Calculated properties

With DFT (PBEsol), we obtain for Cs2SrSnTe4 (space group I-42m, no. 121) (with the lattice vectors of Rb2SrSnTe4) (remark: without LO-TO splitting) a top optical phonon of 176 cm-1. With PET-MAD-S 1.6 (machine-learned potential), we obtain for InGaSb2 (space group P3m1, no. 156) (remark: without LO-TO splitting) a top optical phonon of 216 cm-1. Calculations on ReFeB2 (space group Amm2, no. 38) (with the lattice vectors of MnFeB2) with SevenNet-l3i5 (machine-learned potential) (remark: without LO-TO splitting) yield a top optical phonon of 800 cm-1. Calculations on Ni2Ag5 (space group C2/m, no. 12) with DFT (PBEsol) (remark: without LO-TO splitting) yield a top optical phonon of 203 cm-1. Calculations on MgYAuGa (space group F-43m, no. 216) with r2SCAN meta-GGA (remark: without LO-TO splitting) yield a top optical phonon of 211 cm-1. Calculations on manganese aluminium boride MAB phase (+2% (001) biaxial strain) with DFT (PBEsol) (remark: without LO-TO splitting) yield a top optical phonon of 873 cm-1. With DFT (PBEsol), we obtain for NaLiGa2Te4 (space group I-4, no. 82) (remark: without LO-TO splitting) a top optical phonon of 259 cm-1. Calculations on RhPt2Sn2 (space group P-3m1, no. 164) with r2SCAN meta-GGA (remark: without LO-TO splitting) yield a top optical phonon of 195 cm-1. With r2SCAN meta-GGA, we obtain for PdAuIn2 (space group P-3m1, no. 164) (remark: without LO-TO splitting) a top optical phonon of 191 cm-1. Calculations on Zn4S3Se (space group Amm2, no. 38) with DFT (PBEsol) (remark: without LO-TO splitting) yield a top optical phonon of 322 cm-1. With DFT (PBEsol), we obtain for RbTaSe2 (space group P-6m2, no. 187) (remark: without LO-TO splitting) a top optical phonon of 264 cm-1. With EAM (force field), we obtain for MoSi2-type Au2Al (remark: without LO-TO splitting) a top optical phonon of 225 cm-1. With DFT (PBEsol), we obtain for Mg2Sn2Se3Te (space group Cm, no. 8) (remark: without LO-TO splitting) a top optical phonon of 235 cm-1. With r2SCAN meta-GGA, we obtain for CsRb2At3 (space group P-3m1) (+1% biaxial strain in the (0001) plane) (remark: without LO-TO splitting) a top optical phonon of 79 cm-1. With GFN1-xTB (tight binding), we obtain for TiS (space group P-6m2) (remark: without LO-TO splitting) a top optical phonon of 290 cm-1. With PET-OMAD-S (machine-learned potential), we obtain for Cd2Zn4S3Se3 (space group P3m1, no. 156) (biaxially strained by +1% in the (10-10) plane, cell otherwise fixed) (remark: without LO-TO splitting) a top optical phonon of 312 cm-1.